First-principles data

clean α-Al2O3(0001), surface Al atom (bonded to 3 O, and to C of the adsorbate; 0.4 Å above the adsorbate-free surface's top heavy atom) beside intact adsorbed ZrCp(NMe2)3, coverage 0.73 per nm² / r2SCAN on r2SCAN+rVV10 geometries (remark: partly dissociated, with a bond stretched by over 18%; at best metastable, as a reacted form is lower) / net Bader charge of the aluminum atom in the ground state 2.45 e / net Bader charge of the core-ionized aluminum atom, core-hole charge included 2.77 e
the gas-phase dissociative electron attachment e⁻ + B(iPr)Cl2 → B(iPr)Cl⁻ + Cl / r2SCAN-D4//ωB97X-D3(BJ) (remark: not checked against measurements) / reaction threshold energy from thermochemistry at 0 K 4.62 eV
Ni(iPr-amd)2 adsorbed on Ni/Si-terminated NiSi(111), iPr-amd: N,N'-diisopropylacetamidinate / RPBE//rev-vdW-DF2 (remark: the same calculation in rev-vdW-DF2 missed its lab check) / adsorption energy, with more negative values meaning stronger binding -0.10 eV / formation energy referenced to solid Ni and gas-phase CH4, NH3 and H2 18.43 eV
gaseous Ge(OEt), name: ethoxogermanium / binary-encounter-Bethe (BEB) theory on Hartree-Fock orbitals with an ωB97M-V threshold (remark: not checked against measurements) / electron-impact ionization rate constant (Maxwellian EEDF, Te = 2 eV) 9.6e-16 m³/s / electron-impact ionization rate constant (Maxwellian EEDF, Te = 3 eV) 4.5e-15 m³/s / electron-impact ionization rate constant (Maxwellian EEDF, Te = 5 eV) 2e-14 m³/s / electron-impact ionization rate constant (Maxwellian EEDF, Te = 10 eV) 8.3e-14 m³/s
CF/RuAl(110) adsorption system with a bare substrate, coverage 1.00 per nm², intact / vdW-DF2 (remark: at best metastable, as a reacted form is lower in r2SCAN+rVV10) / shortest interfacial C-Ru bond, adsorbate C to substrate Ru 1.96 Å
amorphous SiO2 surface at a coverage of 4.1 OH per nm², Mo atom (in a molecule with no bond to the surface; bonded to 12 C) of intact adsorbed Mo(C6H6)2, coverage 0.69 per nm² / HSE06 ΔSCF on r2SCAN+rVV10 geometries (remark: not checked against measurements; one small patch, and a learned potential made the glass; the surface is metastable, as it has a lower form; less sure for a transition metal in a compound) / shift in Mo 3d5/2 core ionisation energy relative to molybdenum attached to 12 C in Mo(C6H6)2 gas 0.21 eV
As dangling bond (backed by one As, one Ga and one In) with added H near the interface of Al2O3 on As-terminated In0.5Ga0.5As(001), 0.9 Å into the In0.5Ga0.5As from interface 1, the upper As-terminated (001) face of In0.5Ga0.5As against Al2O3 / TASK (remark: one site in one model; one charge is only metastable; a lower structure may be missing; includes a wider rearrangement of the stack; the defect moves or rebonds away from this site; the same calculation in HSE06 missed its lab check) / thermodynamic charge-state transition energy (-1/-2) from the valence band top of In0.5Ga0.5As -0.15 eV
gas-phase reaction WCl5 + Si(NH2)(OSiH3)3 → W(NH2)Cl4 + SiCl(OSiH3)3, second reactant: a molecular model of an amino group on oxide; surface modeled: silicon oxynitride / ωB97X-D3(BJ) / new W–N bond length in the first product 1.89 Å / Mayer bond index for the W-N bond formed in the first product 1.41 / Hirshfeld charge of W in the first product 0.55 e / new Si–Cl bond length in the second product 2.06 Å / Mayer bond order of the new Si-Cl bond in the second product 1.12 / reaction-site Si charge in product 2 (Hirshfeld partitioning) 0.57 e
amorphous In-Ga-Zn oxide (In:Ga:Zn = 1:3:2), Ga atom (neighbours O at 1.80, 1.85, 1.85 and 1.88 Å; nearest metal In at 3.03 Å; 2.51 Å from the defect) at interstitial H (charge 0; as H on metal; nearest metals Zn at 1.6 Å, Ga at 2.5 Å, Zn at 2.8 Å, Ga at 3.0 Å and In at 3.2 Å) / HSE06 on r2SCAN geometries (remark: a learned potential made the glass; the structure isn't a minimum in HSE06; this method's Ga and In couplings were 30 to 70% too small in two measured radicals; the isotropic part lacks core polarization; this form is never the stable one in HSE06) / isotropic average Tr(A)/3 of the ⁶⁹Ga hyperfine tensor -20.1 MHz / smallest-magnitude principal value of the ⁶⁹Ga hyperfine tensor -19.5 MHz / principal ⁶⁹Ga HFCC (middle in magnitude) -20.4 MHz / principal ⁶⁹Ga HFCC (largest in magnitude) -20.5 MHz
rhombohedral indium gallium zinc oxide [R3m], As substitutional on Ga (As_Ga), ordered model, charge +2, no free-carrier scattering, 1e20 defects/cm³, averaged over directions / HSE06 (partly with r2SCAN force constants) + T-matrix and Boltzmann transport (remark: the same calculation in r2SCAN missed its lab check on dopants that give free carriers; the defect's scattering is probably a little low; the real, disordered material conducts heat much less well) / LTC at room temperature with the defect modelled solely by changes in interatomic force constants 22.7 W/(m·K)
CH3CH2CH2CH3* ⟶ CH3CH2CH2CH2* + H* at the Al-terminated (110) facet of γ-phase TiAl / rev-vdW-DF2 (remark: not checked against measurements) / energy of reaction with all species adsorbed separately 0.21 eV
Ag adatom on a free-standing 1H-MoS2 monolayer with two neighbouring V_S2 column vacancies, top and bottom S missing in each / RPBE on r2SCAN+rVV10 geometries (remark: not checked against measurements) / penetration barrier through the sheet from the landing site 3.34 eV
HBr adsorbed on fluorinated β-Ga2O3(010) with 2.9 terminal and 8.7 bridging F per nm², coverage 0.73 per nm², reacted: split into Br (on Ga) and H (on F), 1 Br-H bond opened / ωB97M-V//r2SCAN+rVV10 (remark: not checked against measurements; the surface is metastable, as it has a lower form; other products may be lower) / reactive adsorption energy from the gas (negative if exothermic) -1.02 eV
(100) surface of Au / r2SCAN+rVV10 / mean d-band energy of surface-layer Au relative to the Fermi energy -3.55 eV
Si(100)-(2×1) passivated with one H per dimer atom, in which 5.1 H/nm² have been swapped for I, 1.18 nm² cell / r2SCAN+rVV10 (remark: this method missed its lab check on level shifts) / highest occupied state of the slab's upper half relative to the vacuum level -5.66 eV / local LUMO energy in the slab's upper half (vacuum level as zero) -4.33 eV
amorphous In-Ga-Zn-O (In:Ga:Zn = 3:1:2), O atom (of a hydroxyl; neighbours In at 2.13 Å (which has 5 O), In at 2.16 Å (6 O); H at 0.973 Å; 0.97 Å from the defect) at interstitial H (charge +1; as a hydroxyl; nearest metals In at 2.6 Å, In at 2.7 Å, Ga at 2.9 Å, In at 3.0 Å and Ga at 3.1 Å) / HSE06 ΔSCF on r2SCAN geometries (remark: a learned potential made the glass; without the cell's charged background, about 0.2 eV higher per unit of positive charge) / ΔEB(O 1s) with respect to the pristine-film O average 1.85 eV
Sc:ZrO2 in the antipolar Pbca phase, 6.25 cation% Sc, with compensating V_O on 1.56% of O sites, clamped to the polar phase's (001) plane at 0% biaxial strain, in its own lowest orientation, one quasi-random Zr30Sc2O63 cell / HSE06 on r2SCAN+rVV10 geometries (remark: not checked against measurements) / calculated band-gap energy (counting any defect levels) 4.98 eV
second transition state in the aqueous cleavage of the Si-O bond of Si(OH)F2-OSiH3 (a cluster model of SiO2) by water (helped by acetic acid), 3 further explicit waters, etchant at 1 mol/L, associative path; at this point: 2 H transfers / ωB97M-V/SMD//B3LYP-D4 / WBI of the Si–O bond to the leaving group 0.66 / intrinsic atomic orbital (IAO) charge on the Si center 1.97 e / IAO charge on the leaving O -1.01 e
surface-bound NO on the (111) facet of platinum, 1.29 nm² cell / rev-vdW-DF2 / electron work function at a surface coverage of 7.0 nm⁻² 6.01 eV / mean atoms-in-molecules (Bader) net charge per adsorbate at 7.0 per square nanometre -0.31 e / electron work function at a surface coverage of 9.3 nm⁻² 5.90 eV / mean atoms-in-molecules (Bader) net charge per adsorbate at 9.3 per square nanometre -0.27 e / electron work function at a surface coverage of 11.7 nm⁻² 5.72 eV / mean atoms-in-molecules (Bader) net charge per adsorbate at 11.7 per square nanometre -0.23 e
the reaction acac* + H2O* → Hacac* + OH* on Ru(0001), Hacac: acetylacetone (enol), acac: acetylacetonate / optB88-vdW//rev-vdW-DF2 (remark: not checked against measurements) / energy of reaction with all species adsorbed separately 0.06 eV
atomic H on C-precovered Rh(111) (4.0 C/nm²), 1.01 nm² cell / rev-vdW-DF2 / net adsorbate charge (Bader partitioning of the electron density) -0.14 e / change in surface work function after adsorption -0.01 eV / highest harmonic vibrational frequency of the adsorbate 1174 1/cm
bare Mo(110), Mo(CO)6 adsorbed on a full inhibitor layer of acetylacetone (enol) (bound by Hacac → C5H7O2* + ½ H2; 3.3 per nm²), 1.54 nm² cell / transition-state theory on r2SCAN+rVV10 (remark: not checked against measurements; with estimated vibrations) / Arrhenius Ea for molecular desorption at 250 °C 0.35 eV / log10 A (s⁻¹), molecular desorption, 250 °C 16.4 / base-10 logarithm of the rate constant for desorption of the intact molecule in s⁻¹ at 150 °C 12.2 / base-10 logarithm of the rate constant for desorption of the intact molecule in s⁻¹ at 250 °C 13.0
monoclinic zirconia [P21/c], B interstitial (B_i) / DD-RSH-CAM / shortest B–O separation, defect charge +3 1.42 Å / shortest B–O separation, defect charge +1 1.39 Å / shortest B–O separation, defect charge -1 1.49 Å
isolated neutral Ne–I diatomic system, lowest electronic state found, relative to the separate atoms / scalar-relativistic PBE0 (remark: not checked against measurements) / two-body interaction energy at 1.1 Å separation 57.62 eV / two-body interaction energy at 1.2 Å separation 37.36 eV / two-body interaction energy at 1.3 Å separation 24.88 eV / two-body interaction energy at 1.4 Å separation 17.01 eV / two-body interaction energy at 1.5 Å separation 11.88 eV / two-body interaction energy at 1.6 Å separation 8.406 eV
cubic carbon [Fd-3m], substitutional Cl impurity (Cl_C), charge -1, spin 1, about C2v symmetry / HSE06 hybrid DFT (remark: such values missed their lab check; not corrected for spin contamination) / spin-spin contribution to the zero-field splitting D 4084 MHz / spin-spin ZFS parameter abs(ESS) 704 MHz
cubic gallium arsenide, Pt substitutional on Ga (Pt_Ga), charge -1, no free-carrier scattering / r2SCAN + T-matrix and Boltzmann transport (remark: this method missed its lab check on dopants that give free carriers; the defect's scattering is probably a little low; rough, as its electronic state depends on the k-points; sensitive to a small gap between the defect's levels) / lattice thermal conductivity κL (300 K, 1e17 defects/cm³) 42.4 W/(m·K) / lattice component of the thermal conductivity at room temperature with 1 × 10¹⁸ defects per cm³ 41.1 W/(m·K) / lattice thermal conductivity at room temperature for a defect concentration of 1 × 10¹⁹ cm⁻³ 33.7 W/(m·K) / phonon thermal conductivity at room temperature and a defect density of 1 × 10²⁰ cm⁻³ 18.4 W/(m·K) / phonon thermal conductivity at room temperature and a defect density of 1 × 10²¹ cm⁻³ 6.75 W/(m·K)
beta-silicon nitride, vacancy-O pair (V_N–O_N), charge +1, spin 1/2, on the N site with 3 Si at a mean 1.73 Å and the N site with 3 Si at a mean 1.74 Å, about Cs symmetry, nucleus: Si with 3 N at 1.71 Å, 2.51 Å from the atom with the most spin / DD-PBE0 on HSE06 geometries (remark: this charge is never the stable one; the isotropic part lacks core polarization) / isotropic hyperfine interaction with the ²⁹Si nucleus -268 MHz / anisotropic HF interaction constant b for ²⁹Si (defined by A∥ = a + 2b) -27.4 MHz
electron-attachment-induced cleavage of vapor-phase ClNO2 into neutral ClNO and the atomic oxygen anion / r2SCAN-D4//ωB97X-D3(BJ) (remark: not checked against measurements) / reaction threshold energy from thermochemistry at 0 K 1.80 eV
gas-phase dissociation ZnEt(vinyl) → ZnEt + C2H3 / CCSD(T)//ωB97X-D3(BJ) (remark: not checked against measurements) / 0 K bond dissociation energy 3.52 eV
RuCp2 adsorbed on Ge(100)-(2×1), with one OH and one H on each dimer, and every OH on the same side of the row, coverage 0.78 per nm², intact / r2SCAN+rVV10 / minimum nonbonded Ru(ads)···H(surf) distance 2.53 Å / maximum adsorption-induced Ru–C bond length change 0.015 Å
reaction MoI4(g) + 3 SiH4(g) → MoSi2(s) + SiI4(g) + 6 H2(g) / ωB97M(2) with measured sublimation enthalpies and rev-vdW-DF2's formation energy of the solid (remark: the same calculation in ωB97M-V missed its lab check) / ΔH(298 K) of reaction -4.01 eV
substitutional hydrogen on an oxygen site, H_O, in amorphous indium gallium zinc oxide (In:Ga:Zn = 2:1:1), charge -1, with H bonded to In at 1.84 Å, In at 2.05 Å, and 2.96 Å from the nearest O / r2SCAN meta-GGA (remark: a learned potential made the glass; this method's wavenumbers just missed their lab check) / highest hydrogen mode frequency, harmonic 1424 1/cm / net Bader charge of H -0.47 e